First-principles data

Ru at the Σ5 (310)[001] symmetric tilt boundary in body-centred cubic W, W-site substitution, solute areal density 6.3 nm⁻²
functional: PBEsol + SOC + Landauer transport
remark: the same calculation in r2SCAN missed its lab check on pure metals' clean boundaries; the solute changed the boundary's structure; the functionals differ widely on the added resistance; may not be converged
ΔγGB (specific resistance change from the clean GB): 0.080 fΩ m²
resistance–area product (RA): 1.32 fΩ m²
⟨R⟩, average electron reflection probability: 51.7 %
ballistic Landauer conductance per unit area: 0.3901 ×10¹⁵ S/m²

zinc blende GaP, Re incorporated on the Ga sublattice (ReGa), μ_tot(q = 0) = 0 μB, μ_tot(q = -1) = 1 μB
functional: hybrid DFT (HSE06)
remark: such values missed their lab check
reorganisation energy λ for q = 0, starting at the q = -1 equilibrium geometry: 0.18 eV
Huang-Rhys parameter for charge state 0, from the relaxed geometry of charge state -1: 9.5
effective phonon energy ħΩ in charge state 0, along the 0/-1 configuration coordinate: 17 meV
reorganisation energy λ for q = -1, starting at the q = 0 equilibrium geometry: 0.16 eV
Huang-Rhys parameter for charge state -1, from the relaxed geometry of charge state 0: 9.0
effective phonon energy ħΩ in charge state -1, along the 0/-1 configuration coordinate: 16 meV

ordered Hf0.5Zr0.5O2 (Pc), defect pair of Al incorporated on the Zr sublattice and Y incorporated on the Zr sublattice (AlZr–YZr), polar orthorhombic phase, alternating Hf/Zr (001) layers, charge state 0
functional: DFT (r2SCAN)
partial charge q from Bader analysis of one O atom 2.9 Å away from the defect center, the higher in signed value of 2 types there: -1.34 e
atoms-in-molecules (AIM) charge of one oxygen atom 3.2 Å from the defect's center: -1.33 e
atoms-in-molecules (AIM) charge of one oxygen atom 3.6 Å from the defect's center: -1.45 e
2-atom average of the O net atomic charge (Bader) at 4.0 Å from the defect center: -1.35 e
atoms-in-molecules (AIM) charge of one oxygen atom 4.3 Å from the defect's center: -1.29 e
atoms-in-molecules (AIM) charge of one hafnium atom 4.6 Å from the defect's center: 2.65 e

wurtzite AlN (P63mc), defect pair of Ti incorporated on the Al sublattice and Zr incorporated on the Al sublattice (TiAl–ZrAl), charge -1, spin 1/2, about Cs symmetry, nucleus: Ti with 4 N at 2.01 to 2.09 Å, part of the defect, 2.66 Å from the atom with the most spin
functional: DD-PBE0 on HSE06 geometries
remark: transition-metal guests' couplings missed their lab check; the ground state is unsure
⁴⁷Ti isotropic hyperfine coupling constant: -7.20 MHz
A_dip(⁴⁷Ti) (A∥ = A_iso + 2A_dip): -7.14 MHz

step RhCl(CO)2* + Al* → Rh(CO)2* + AlCl* on Rh(111) with a preadsorbed Al coverage of 11.9 nm⁻², supercell area of 1.01 nm²
functional: RPBE//rev-vdW-DF2
remark: a bond is so stretched that an adsorbate may be little more than its pieces; an adsorbed state may be short-lived; it may split as it lands; the surface itself rearranges; the layer rearranges into a higher form than its reference, and a lower one may exist; the search may have missed a lower arrangement of the layer; the barrier may be too low, as DFT didn't follow the whole path; no saddle, as the path falls straight to the products
barrier along the proposed path, relative to the separately adsorbed reactants: 0.04 eV

a-GaZnO (Ga:Zn = 5:1), O atom (of a hydroxyl; neighbours Ga at 1.97 Å (which has 4 O), Ga at 2.22 Å (5 O), Zn at 2.22 Å (5 O); H at 0.972 Å; 0.97 Å from the defect) at interstitial H (charge -1; as a hydroxyl; nearest metals Ga at 2.2 Å, Zn at 2.5 Å, Ga at 2.5 Å, Ga at 2.7 Å and Ga at 3.1 Å)
functional: HSE06 on r²SCAN geometries
remark: such values missed their lab check; a learned potential made the glass; metals trap two of the electrons; includes a lasting rearrangement of the glass; the sign means little, as η is near 1
¹⁷O quadrupolar coupling constant C_Q: 4.94 MHz
EFG tensor asymmetry: 0.99

TS of the silylation ReCl5(g) + SiH4(g) → Re(SiH3)Cl4(g) + HCl(g), S = 1 pathway
functional: ωB97X-D3(BJ)
net spin population on the first reactant fragment: 1.98

single TiOBr2 sheet adopting the NbOI2 crystal structure, uniform polarization switching, lattice not relaxed along the path
functional: DFT (PBEsol)
remark: not checked against measurements
energy barrier for polarization switching: 74.49 meV per 8-atom cell

bare Pd(111), C atom (in C2H5Zn; bonded to 2 H, C and Zn) of the adsorbed product of the step ZnEt2 → ZnEt* + Et*, coverage 0.95 per nm²
functional: r²SCAN+rVV10
remark: the product may have lower forms
bond length d(C-H): 1.09 Å
C-C bond distance: 1.53 Å
bond length d(C-Zn): 1.96 Å
vertical offset Δz from the highest non-H atom of the pre-adsorption surface: 3.8 Å

amorphous In-Ga-Zn oxide (In:Ga:Zn = 3:2:1), O atom (bonded to 2 In and 1 Ga; 2.35 Å from the defect) at interstitial H (charge -1; as a hydroxyl; nearest metals Ga at 2.4 Å, Ga at 2.5 Å, In at 2.6 Å, In at 2.9 Å and Ga at 3.3 Å)
functional: LAK on r²SCAN geometries
remark: such values missed their lab check; a learned potential made the glass; metals trap two of the electrons, and in HSE06 such forms are almost never as stable as charge +1
¹⁷O quadrupolar coupling constant C_Q: -4.25 MHz

near-interface Ga_Hf in an a-HfO2/a-In3GaZn2O8 stack, within a-HfO2, 1.9 Å beyond interface 1, first shell of 8 O
functional: hybrid DFT (HSE06)
remark: one site in one model; a metastable level; includes a wider rearrangement of the stack; involves a charge at which the stack's own anions bond to each other; not converged with the cell's size; this method missed its lab check; includes rebonding
total mass-weighted displacement, +1/0: 12.9 amu^½ Å

interstitial-type O defect near the interface of a monoclinic HfO2(001) layer on non-crystalline SiO2, 2.3 Å into the monoclinic HfO2 from interface 2, bonded to 3 Hf at charge 0, bonded to 3 Hf at charge -2
functional: DFT (r2SCAN)
remark: one site in one model; a metastable level in HSE06; the defect moves or rebonds away from this site; the same calculation in HSE06 missed its lab check
(0/-1) charge transition level above the VBM of monoclinic HfO2: 1.33 eV

gas-phase oxidative addition Ir(EtCp)(CO) + H2O → IrH(EtCp)(OH)(CO)
functional: transition-state theory with Eckart tunneling on ωB97M-V//ωB97X-D3(BJ)
remark: this method missed its lab check on rates; needs a change of spin, so may be far slower; another path, which needs no crossing of spins, may set the rate; overstated, as the saddle lies below the reactants; may be far slower at low pressure; strong spin-orbit coupling is left out
log₁₀ k∞ at 100 °C (singlet PES, k∞ in cm³ molec⁻¹ s⁻¹): -11.3
log₁₀ k∞ at 200 °C (singlet PES, k∞ in cm³ molec⁻¹ s⁻¹): -12.0
log₁₀ k∞ at 300 °C (singlet PES, k∞ in cm³ molec⁻¹ s⁻¹): -12.4
log₁₀ k∞ at 400 °C (singlet PES, k∞ in cm³ molec⁻¹ s⁻¹): -12.6

bilayer of GaSe-type GaInTe2 (Te-Ga-In-Te from the bottom) on GaSe-type GaInTe2 (Te-In-Ga-Te from the bottom) sliding from AbbA BaaB to AbbA CbbC stacking, sites labeled bottom to top, uppercase for anions and lowercase for cations
functional: optB86b-vdW
remark: not checked against measurements
in-plane lattice constant held at the single-layer value: 4.192 Å

(2×1)-reconstructed Si0.5Ge0.5(100) surface with each dimer atom terminated by one chlorine atom, etch step (*Si)GeCl3 + *Si-Cl → *Si-*Si + GeCl4(g), where the two that stay were already bonded before the step (GeCl4 leaving, with a neighbour's Cl; once the site has reacted with 2 HCl), reaction site: Ge, initial bonds to Cl: 2.15, 2.15 and 2.15 Å, to Si: 2.43 Å, bond broken: 2.43 Å, cell area: 1.22 nm²
functional: rev-vdW-DF2//r²SCAN+rVV10
remark: r2SCAN+rVV10 missed its lab check on barriers; includes the strain of a crowded layer; one random arrangement of the alloy
ΔE‡: 1.58 eV
overall energy barrier (largest increase from any state to a subsequent one, including desorption): 1.77 eV

TiSi (Pnma), vacancy-mediated Co diffusion, substituting for Si, with an Si vacancy partner, cell setting b < c < a
functional: RPBE on r²SCAN geometries
remark: not checked against measurements; activation energies built on it missed their lab check
Em along [010]: 2.65 eV
upper bound on the barrier to 3D long-range migration, Em: 2.78 eV
E_saddle,max (solute hops) − E_min (solute–vacancy pair): 1.03 eV

N2H4(ads) → 2 NH2(ads) on Ru(0001) with 5.9 preadsorbed Cl atoms per nm², supercell area of 1.02 nm²
functional: RPBE//rev-vdW-DF2
Ea from the adsorbed reactant: 0.54 eV
reverse activation energy relative to the separately adsorbed products: 1.55 eV
transition-state destabilization relative to the clean surface, both energies referenced to the gas (positive = less stable): 0.14 eV

bixbyite Y2O3, defect pair of Ge incorporated on the Y sublattice and an Y vacancy defect (GeY–VY), charge -2, on the Y site with 6 O at 2.28 Å and the Y site with 6 O at 2.25 to 2.33 Å, atom: Ge with 4 O at 1.76 to 1.82 Å, part of the defect
functional: r²SCAN ΔSCF
remark: such values missed their lab check
Ge 2p core-level shift with respect to Ge_Y in the +1 charge state: -0.81 eV
Ge 2p initial-state CLS vs. Ge_Y (q = +1): -0.82 eV
Ge 2p XPS shift due to final-state effects (referenced to germanium substituting for yttrium in the +1 charge state): 0.01 eV

H3PO4-mediated Ge–O cleavage of Ge(OH)2F-OSiH3 in water (cluster model for the oxide of SiGe), 3 extra explicit H2O, [etchant] = 1 M, associative alternative to the lowest pathway found
functional: r²SCAN-D4/SMD//B3LYP-D4
remark: this method missed its lab check
ΔG‡(25 °C, largest rise from reactants or any earlier minimum): 59.5 kJ mol⁻¹

GaSb (F-43m), struck Ga lattice atom, E_PKA = 24.8 eV, one run, T = 0 K, 144 atoms, CN = 4 (Sb), initial velocity along [-1 0.15 0.55], 46° off the PKA→bonded neighbor vector, impact parameter b = 1.2 Å to Sb 4.9 Å ahead
functional: r²SCAN molecular dynamics
kinetic energy of the primary knock-on atom at 653.06 fs: 0.22 eV
kinetic energy of the primary knock-on atom at 976.9 fs: 0.04 eV
kinetic energy of the primary knock-on atom at 1464.4 fs: 0.02 eV
kinetic energy of the primary knock-on atom at 2196.99 fs: 0.02 eV

a-GaZnO (Ga:Zn = 2:1), O atom (bonded to 2 Ga and 1 Zn; 2.98 Å from the defect) at interstitial H (charge -1; as H on metal; nearest metals Zn at 1.6 Å, Zn at 1.7 Å, Zn at 2.8 Å, Ga at 3.0 Å and Zn at 3.1 Å)
functional: DFT (r2SCAN)
remark: such values missed their lab check; a learned potential made the glass; usually not the lowest form at this charge
¹⁷O quadrupolar coupling constant C_Q: -6.09 MHz
EFG tensor asymmetry: 0.88

solution-phase oxidation by HO2⁻ of the Si–Ge linkage in Si(OH)3–Ge(SiH3)3 (a cluster mimicking SiGe, with water as solvent), stepwise oxidation mechanism, 3 additional explicit waters, etchant concentration 1 mol/L
functional: ωB97M-V/SMD//B3LYP-D4
remark: this method missed its lab check; another path, with a much lower barrier, may be taken instead; ωB97M-V's barriers for Ge and SiGe are far above those from measured etch rates
gas-phase electronic component of the free-energy barrier at 25 °C: 68.8 kJ mol⁻¹
continuum solvation term of the activation Gibbs energy ΔG‡ at 25 °C: -24.3 kJ mol⁻¹
ZPE contribution to ΔG‡ at 25 °C: -1.7 kJ mol⁻¹
thermal enthalpy component of the free energy barrier at 25 °C: -1.4 kJ mol⁻¹
activation entropy term −TΔS‡ at 25 °C: 5.6 kJ mol⁻¹

bare RuAl(110), ordered monolayer of the thiol C11H24S (R-SH → RS* + ½ H2, R = undecyl)
functional: BEEF-vdW on rev-vdW-DF2 geometries
remark: this kind of calculation missed its lab check; r2SCAN+rVV10's magnetism here may be an artefact
most stable coverage by energy per molecule (among 3.19, 3.99 and 5.32): 3.19 molecules/nm²

a-GaZnO (Ga:Zn = 1:2), Ga atom (neighbours O at 1.82, 1.85 and 1.89 Å; H at 1.55 Å; nearest metal Zn at 2.97 Å; 1.55 Å from the defect) at an O vacancy holding two H (charge 0; as two H on metals; the missing O was bonded to 2 Ga and 1 Zn; nearest metals Zn at 1.7 Å, Ga at 2.3 Å, Ga at 2.3 Å, Zn at 3.4 Å and Ga at 3.4 Å)
functional: DFT (r2SCAN)
remark: not checked against measurements; a learned potential made the glass; with the core hole its sign may differ
initial-state gallium 1s core-electron binding energy minus its mean value in the film without defects: 0.23 eV
defect-induced initial-state shift in the Ga 1s binding energy of the same atom: -0.25 eV